{"compound": "cubic Cs2NaSmCl6", "space_group": "#225", "system": "pressure: 4 GPa", "method": "r2SCAN", "net spin moment [μB per atom]": 0.50}
{"compound": "BeHgZn3Se5", "space_group": "Imm2", "method": "PET-OMAD-S (machine-learned potential)", "remark": "without LO-TO splitting", "highest phonon wavenumber at q = 0 (without LO–TO splitting) [cm-1]": 490}